Calculated properties

Crystal  Space group  Case  Functional  Remark  Result
GaSH  No. 187  -  rSCAN  -  mean density of states in a window of roughly ±0.2 eV centred on E_F 0.280 states/eV per atom; average electron speed at the Fermi level 7.160 10⁵ m/s
PdNb3  No. 223  at the lattice parameters of V3Pd  optPBE-vdW  -  mean density of states in a window of roughly ±0.2 eV centred on E_F 0.957 states/eV per atom
VTa2HfC2  No. 6  at the lattice parameters of TiTa2VC2  HSE06  -  mean density of states in a window of roughly ±0.2 eV centred on E_F 0.237 states/eV per atom
ZrHfS2Te2  No. 164  biaxial ε_∥ = +1.5%, (0001) plane  LDA  -  mean density of states in a window of roughly ±0.2 eV centred on E_F 0.319 states/eV per atom; mean in-plane stress σ_∥ (positive = tensile) 1.575 GPa
Ti2Mo2CN  Imm2  -  HSE06  -  mean density of states in a window of roughly ±0.2 eV centred on E_F 0.559 states/eV per atom
ordered Mo0.375W0.625  No. 5  -  HSE06  -  mean density of states in a window of roughly ±0.2 eV centred on E_F 0.350 states/eV per atom
hexagonal titanium diboride  -  -  WC  -  mean density of states in a window of roughly ±0.2 eV centred on E_F 0.135 states/eV per atom
TaW2MoP4  P3m1  -  PBEsol  -  mean density of states in a window of roughly ±0.2 eV centred on E_F 0.429 states/eV per atom; Voigt–Reuss–Hill shear modulus 142.3 GPa; Hill-averaged Young's modulus 356.7 GPa; elastic stiffness constant C11 355.7 GPa; elastic stiffness constant C12 139.9 GPa; elastic stiffness constant C13 180.8 GPa
MoHf2Ta2P5  No. 187  at the lattice parameters of Ta2Nb2MoP5  SCAN  -  mean density of states in a window of roughly ±0.2 eV centred on E_F 0.543 states/eV per atom
Sn2Mn2Ba  No. 139  +0.75% shear deformation between [100] and [001]  PBEsol  -  mean density of states in a window of roughly ±0.2 eV centred on E_F 0.393 states/eV per atom; largest atomic spin magnetic moment 3.598 Bohr magnetons
Al2Cu6B  No. 225  -  rev-vdW-DF2  -  mean density of states in a window of roughly ±0.2 eV centred on E_F 0.317 states/eV per atom
Al2Ru3Ti  No. 65  -  HSE06  -  mean density of states in a window of roughly ±0.2 eV centred on E_F 0.440 states/eV per atom
Heusler GaFe2Ti  -  -  MS2  -  mean density of states in a window of roughly ±0.2 eV centred on E_F 0.949 states/eV per atom; average electron speed at the Fermi level 1.930 10⁵ m/s; spin polarization near E_F -72.36 %; largest atomic spin magnetic moment 0.523 Bohr magnetons
L12 Rh3V  -  -  LDA  -  mean density of states in a window of roughly ±0.2 eV centred on E_F 0.589 states/eV per atom; average electron speed at the Fermi level 4.911 10⁵ m/s
TiNb5  Cmmm  at 10 GPa  r2SCAN  -  mean density of states in a window of roughly ±0.2 eV centred on E_F 1.399 states/eV per atom
hexagonal tantalum disilicide  -  -  optB88-vdW  -  mean density of states in a window of roughly ±0.2 eV centred on E_F 0.338 states/eV per atom
RhNi3Ta2  No. 166  -  r²SCAN-L  doubtful: the average over energy may be far from the value at the Fermi level itself, and can even change the other way  mean density of states in a window of roughly ±0.2 eV centred on E_F 1.198 states/eV per atom
ZnIrBa2N  No. 123  uniaxial [110] strain of -1%  rev-vdW-DF2  -  mean density of states in a window of roughly ±0.2 eV centred on E_F 0.481 states/eV per atom; strain energy per atom 0.243 meV/atom; σ (uniaxial, tension positive) -0.296 GPa
Zn2HfSi  No. 123  -  PBEsol  -  mean density of states in a window of roughly ±0.2 eV centred on E_F 0.312 states/eV per atom; average electron speed at the Fermi level 7.490 10⁵ m/s; Voigt–Reuss–Hill shear modulus 71.14 GPa; Hill-averaged Young's modulus 179.4 GPa; elastic stiffness constant C11 224.1 GPa; elastic stiffness constant C12 87.72 GPa
WTa4  No. 166  -  r²SCAN+rVV10  -  mean density of states in a window of roughly ±0.2 eV centred on E_F 0.984 states/eV per atom
Al2Ta4CN  No. 164  -  HSE06  doubtful: the k-mesh, or the interpolation on it, may be too coarse  mean density of states in a window of roughly ±0.2 eV centred on E_F 0.222 states/eV per atom
gamma-molybdenum monocarbide  -  biaxial ε_∥ = -2%, (0001) plane  AM05  -  mean density of states in a window of roughly ±0.2 eV centred on E_F 0.209 states/eV per atom; average electron speed at the Fermi level 5.631 10⁵ m/s; strain energy per atom 21.99 meV/atom; mean in-plane stress σ_∥ (positive = tensile) -17.59 GPa
SnZnCu2SeTe3  No. 8  biaxial ε_∥ = +2%, (001) plane  AM05  -  mean density of states in a window of roughly ±0.2 eV centred on E_F 0.090 states/eV per atom
NbRuRhAl  P4mm  -  r2SCAN  -  mean density of states in a window of roughly ±0.2 eV centred on E_F 0.601 states/eV per atom; average electron speed at the Fermi level 4.304 10⁵ m/s; ħω_p (directional average) 4.853 eV; unscreened plasma energy in the basal plane 5.047 eV; ħω_p,c 4.440 eV; ρ_0λ averaged over transport directions 10.95 10⁻¹⁶ Ω m²